Simulation summary

DFT (PBE) gives Sr₂MnCoO₆ (Fm3̄m, No. 225) (uniaxial ε_[110] = -2.4%, ε_⊥ = 0) a mean nearest-neighbor separation of 2.054 Å, a minimum first-shell coordination distance d_min of O of 1.900 Å and a first-shell O bond distance (max.) of 1.931 Å.

DFT (LDA) predicts that SnReS₂Se₂ (P3m1, No. 156) (remark: doubtful: it includes the strain energy of another functional's geometry) has a heat of formation of -0.21 eV/atom.

DFT (PBE) gives FePtNi₂ (Pmm2, No. 25) (-3% biaxial strain parallel to (001)) a mean atomic volume of 12.1 Å3/atom.

PET-OMat-S (machine-learned potential) predicts that L12 ScPt3 (Pm-3m) has a frequency of the lowest Γ-point optical mode (negative values denote imaginary frequencies) of 116.5 1/cm.